Calculated properties

crystal; system; method; remark; molecular adsorption energy (negative if bound) [eV]
bare W(110) slab; "HfCl4 adsorbed on a full inhibitor layer of iodoethane (bound by EtI → C2H4* + I* + ½ H2; 2.7 per nm²), less one molecule per cell,, 1.48 nm² surface unit cell"; rev-vdW-DF2//r²SCAN+rVV10; "not checked against measurements; the inhibitors move aside, over an unknown barrier; the reference layer relaxed to a lower form"; -1.67